Sb4S3SeTe2 (Cm), Sn dopant on a Sb site (next to 6 Te), 1 in 12 by PET-MAD-S 1.6 (machine-learned potential) (remark: doubtful: it includes the strain energy of another functional's geometry) → substitution energy E_sub -0.26 eV
Rh3Ni4, thin film exposing the (001) face, about 12 Å thick ({100} on the underlying cubic axes), with Ru for the outermost Rh by HISS → net spin moment 1.34 Bohr magnetons per atom
MgSnP2O8 (C2/m) by AK13 → conduction-band effective mass 0.86 m0
Ca2MgPt4Si3 (P-4m2), neutral Si-on-Pt antisite (site 2 of 3), 30-atom cell, from the pure elements by PET-OMAD-S (machine-learned potential) → defect formation energy 1.35 eV
TiRuIrSn (I-4m2), Zn substituting for Sn, 1 in 8 by HSE06 → mean density of states in a window of roughly ±0.4 eV centred on EF 0.274 states/eV per atom
AuGa (P6_3/mmc), (11-20) facet, 3.8 Å film by HSE06 → mean density of states in a window of roughly ±0.2 eV centred on EF 0.294 states/eV per atom
Cs2GeBrCl4I (I4mm) by PBEsol → transverse sound velocity vt of the polycrystalline aggregate 1.262 km s⁻¹, θD from elastic constants 131.8 K
MoN (P6_3/mmc), Pt dopant on a Mo site (site 2 of 2), 1 in 16 by N12 (remark: doubtful: it includes the strain energy of another functional's geometry) → substitution energy E_sub 4.65 eV
AuSn (Pnma), (110) facet, 9.9 Å film by TASK → workfunction 3.99 eV
ZrCoSi3 (Cmmm) by r2SCAN → mean density of states in a window of roughly ±0.4 eV centred on EF 0.305 states/eV per atom
VRuCoNi (Pmmm), neutral vanadium-site vacancy, 32-atom cell, from the pure elements by r2SCAN (remark: doubtful) → defect formation energy 3.19 eV
Fe3PtNi2 (Pmma), (100) facet, 7.3 Å film by BEEF-vdW → mean density of states in a window of roughly ±0.2 eV centred on EF 0.969 states/eV per atom, degree of spin polarisation around EF -69.32 %, maximum local spin moment 3.029 Bohr magnetons
sudovikovite (PtSe2), isolated sheet, 4 layers by rev-vdW-DF2 (remark: doubtful) → cleavage energy Ecl 0.46 J/m^2
Ta4Nb5 (I4/mmm), (100) facet, 19.7 Å film by PBEsol → E_surf 2.70 J/m^2
Rb2K4SbBi (P-6m2) by PET-OMat-S (machine-learned potential) → bulk modulus B0 10 GPa
SnSi7C2 (Cm), neutral Si-site vacancy (site 6 of 7), 30-atom cell by HSE06 → mean density of states in a window of roughly ±0.4 eV centred on EF 0.020 states/eV per atom
ScFe4As2 (P4_2/mnm) by HISS → mean density of states in a window of roughly ±0.4 eV centred on EF 0.240 states/eV per atom, degree of spin polarisation around EF -54.01 %, maximum local spin moment 2.901 Bohr magnetons
Al3Ga3S6TeSe2 (Cm) by PET-OMat-S (machine-learned potential) → transverse sound velocity vt of the polycrystalline aggregate 2.470 km s⁻¹, θD from elastic constants 280.0 K
Ru3Co5 (Pmm2) by MACE-MPA-0 (machine-learned potential) → volume per atom 12.1 Å3/atom
Cs2ClF (P4/mmm) by WC (remark: doubtful: it includes the strain energy of another functional's geometry) → E_mix (ref. CsF and CsCl, both Fm-3m) 88.51 meV/atom
CoSn4 (P4/nbm), (100) surface, 12.4 Å film by HSE06 → workfunction 4.17 eV
kesterite Cu2ZnSnS4, Ir dopant on a Sn site, 1 in 4 by PBEsol+SOC (remark: doubtful: the run may have ended in a false, metastable or unconverged electronic or spin state) → M_tot per cell 0.293 Bohr magnetons, maximum local spin moment 0.102 Bohr magnetons, maximum magnitude of the site-projected orbital moment 0.001 Bohr magnetons
LaHg2Tl (Fm-3m), neutral La-on-Hg antisite, 32-atom cell by PBEsol → mean density of states in a window of roughly ±0.4 eV centred on EF 0.523 states/eV per atom
InAl2P2Sb (P3m1), (11-20) facet, 6.1 Å film by r2SCAN → mean distance to the closest neighbouring atom 2.444 angstrom, height difference between the highest and lowest nuclei in the film 5.285 angstrom, smallest interatomic separation 2.320 angstrom